Fe3GeO4 (I-42m, No. 121), at a pressure of 1.5 GPa | LDA+U (remark: not the ground state) | DOS within ~0.2 eV of EF 0.375 states/eV per atom | electron spin polarization in an energy window around EF -100 % | maximum atom-resolved spin moment 3.845 Bohr magnetons
CGe7 (Pmm2, No. 25) | GFN1-xTB (tight binding) | lowest q = 0 optical phonon frequency ν_opt (minus sign if imaginary) -51.53 cm^-1
Cd2Fe3Ge (R-3m) | PET-OMat-S (machine-learned potential) | elastic stiffness constant C44 41.47 GPa | Poisson's ratio (Voigt–Reuss–Hill average) 0.308 | vL (polycrystal) 4.247 km s⁻¹ | aggregate shear-wave velocity VS 2.238 km s⁻¹ | ΘD (elastic) 300.5 K
HfTi4C4P (I4/mmm), on the lattice of HfZr4C4P | r2SCAN meta-GGA | DOS within ~0.2 eV of EF 0.225 states/eV per atom
Si (elemental silicon) (P42/mnm, No. 136) | DFT (PBEsol) | median optical excitation energy 3.697 eV | energy difference ΔE with respect to the P43212 phase 3.98 meV atom⁻¹
AsIr2S2Sb (P21, No. 4) | DFT (PBEsol) | hole effective mass (harmonic mean over directions) 0.475 m_e
CaMnO8STe (P3m1, No. 156) | DD-r2SCANH | maximum atom-resolved spin moment 4.630 Bohr magnetons
NiPt3 (Pm-3m, No. 221), lattice parameters set to NiCd3 values | PET-OMat-S (machine-learned potential) | vL (polycrystal) 2.352 km s⁻¹ | aggregate shear-wave velocity VS 1.181 km s⁻¹ | ΘD (elastic) 149.9 K
MoTe2 (molybdenum(IV) telluride), 2D sheet | HSE06 hybrid DFT | DOS within ~0.2 eV of EF 0.097 states/eV per atom
C9H11NO3 (P1, No. 1), at a pressure of 2 GPa | GW (G₀W₀@r2SCAN) | computed smallest valence-to-conduction band gap at the same k-point 5.740 eV
Al6Cu2PtRu (P3m1, No. 156) | GAM | DOS within ~0.2 eV of EF 0.283 states/eV per atom
C6H9GaF3NO (P21/c) | r2SCAN+D3(BJ) (remark: doubtful) | hole effective mass (harmonic mean over directions) 3.637 m_e